DFT results

Within transition-state theory with Eckart tunneling on PW6B95-D3(BJ)//ωB97X-D3(BJ), the protonolysis reaction PtF6 + (CH3)3CNH2 → Pt((CH3)3CNH)F5 + HF in the gas phase (remark: the same calculation in ωB97M-V missed its lab check on rates; in ωB97M-V at 300 °C it's limited by collisions, so only an upper bound; overstated, as the saddle lies below the reactants; strong spin-orbit coupling is left out) is found to have a log10 rate constant (cm3 molecule-1 s-1, 100 °C, high-P limit) of -9.5, a log10 rate constant (cm3 molecule-1 s-1, 200 °C, high-P limit) of -9.5, a log10 rate constant (cm3 molecule-1 s-1, 300 °C, high-P limit) of -9.4 and a log10 rate constant (cm3 molecule-1 s-1, 400 °C, high-P limit) of -9.4.